Computed values

formula & symmetry & method & remark & result \\
\hline
monoclinic CaPu2Cl8 & C2/m & r²SCAN+rVV10 & - & energy above hull 46 meV/atom; cohesive energy 4.38 eV/atom; density 4.69 g/cm³; formation energy with spin-orbit coupling -2.532 eV/atom \\
Ba2NiNbO6 & Fm-3m & r²SCAN+U & metallic, and in good metals electrons carry most of the heat & bulk over shear modulus 2.00; longitudinal sound speed 5.91 km/s; transverse sound speed 3.23 km/s; mean sound speed 3.60 km/s; Debye temperature 456 K; minimum lattice thermal conductivity 1.2 W/(m K) \\
Sr4Pd3Ge & Pmm2 & r2SCAN meta-GGA & - & reflectance (450 nm) 37 %; reflectance (550 nm) 48 %; reflectance (633 nm) 47 %; reflectance (650 nm) 46 % \\
triclinic WTe3O12 & P-1 & HSE06 hybrid DFT & - & theoretical band gap with spin-orbit coupling 3.52 eV \\
Cu3Zn(OH)6Cl2 & R-3m & r²SCAN+U & - & theoretical least direct gap 2.24 eV \\
cubic HfRuAl3 & Pm-3m & r2SCAN meta-GGA & - & permittivity at 633 nm (ε1) 2.0; permittivity at 633 nm (ε2) 21 \\
monoclinic K2Co(CO3)2·4H2O & P21/c & r²SCAN+U+rVV10 & - & elastic constant (C46) -1.0 GPa \\
orthorhombic Tl2Ag2SnTe4 & Fmm2 & r²SCAN+rVV10 shifted to the HSE06 gap & - & theoretical onset above band gap 0.28 eV; onset of direct absorption at 10 per μm 1.78 eV; direct absorption at 589 nm 32 per μm; efficiency of an ideal solar cell 0.5 μm thick by direct absorption 22.3 % \\
monoclinic Bi2FeSnO6 & P21/c & HSE06 hybrid DFT & - & sizes of the largest moments within atomic spheres (Fe) 3.46 μB \\
InNpI6 & C2 & r²SCAN+rVV10 & - & mean electron effective mass 1.70 m_e \\
tetragonal Ti2W & I4/mmm & r2SCAN meta-GGA & - & states at Fermi level with spin-orbit coupling 1.15 per eV per atom; cohesive energy with spin-orbit coupling 5.56 eV/atom \\
monoclinic C14H9N3O3 & P21 & r²SCAN+rVV10 shifted to the HSE06 gap & - & refractive index at long wavelengths 1.87; electronic permittivity 3.51; refractive index at 589 nm 1.95; birefringence at long wavelengths 0.210; birefringence at 589 nm 0.221; Abbe number 13 \\